Computed values

[GGA-PBEsol] tetragonal Sr3Zr3In2C2 (space group P-4m2): ΔH_f = -0.07 eV/atom
[GGA-PBEsol] tetragonal ScSbO4 (space group I-4): electron effective mass m* = 1.55 m_e
[r²SCAN] tetragonal SnSi11 (space group P-4m2), ε_biax = +3% in the (001) plane (remark: without LO-TO splitting): highest optical phonon frequency at Γ = 482 cm-1
[MACE-MPA-0 (machine-learned potential)] tetragonal NbSiC2 (space group P-4m2): atomic volume = 12.2 Å3/atom
[GGA-PBEsol] orthorhombic PtFeNi2 (space group Pmmm) (remark: not the ground state): density = 12.89 g/cc, average distance from each atom to its closest neighbor = 2.487 Å, a-axis lattice constant = 2.616 Å, lattice constant b = 3.483 Å, cell parameter along the c axis = 5.207 Å, average Pt-site bond length (12 nearest neighbors) = 2.591 Å
[GW (G0W0@PBE)] rhombohedral Al2PAs (space group R3m), ε_biax = +2.4% in the (0001) plane: calculated E_gap = 2.05 eV
[r²SCAN] cubic Gd2CoTiO6 (space group Fm-3m): calculated E_gap = 0.00 eV
[MACE-MPA-0 (machine-learned potential)] InGaNAs (space group Pm), +0.5% biaxial strain in the (001) plane: strain energy = 0.370 meV per atom, avg. in-plane stress (+ = tension) = 0.608 GPa
[BLYP+D3] Sb2S3, nanosheet, +2% in-plane biaxial strain: electron affinity = 4.76 eV
[GGA-PBE] chalcopyrite AgInSe2 (space group I-42d), ε_biax = -2% in the (001) plane: calculated E_gap = 0.00 eV; vs measured: unstrained AgInSe2 (I-42d): band gap 1.18 eV
[GGA-PBE] rhombohedral Al4P3As (space group R3m), [0001], [11-20] shear strain component = +3%: average distance from each atom to its closest neighbor = 2.392 Å, minimum first-shell distance around Al = 2.384 Å, largest Al–ligand distance in the first coordination shell = 2.475 Å
[GGA-PBE] GeSb2Te4, nanosheet (remark: without LO-TO splitting): highest optical phonon frequency at Γ = 182 cm-1
[GGA-PBEsol] monoclinic Au2InGaO4 (space group C2/m), uniaxial strain ε = -1% along [001]: density of electronic states g(E) within roughly 0.2 eV on either side of the Fermi level = 0.141 states/eV per atom, strain energy = 0.692 meV per atom, uniaxial stress (tension positive) = -1.567 GPa
[r²SCAN] rhombohedral Na2BiSbO6 (space group R3), ε_biax = -1% in the (0001) plane: strain along the (0001) plane normal = 0.635 %
[GGA-PBE] monoclinic BiGa2N3 (space group Cm): atomic volume = 14.5 Å3/atom
[PBE+D3] monoclinic InSe (space group C2/m), +2.25% uniaxial strain along [010]: atomic volume = 27.2 Å3/atom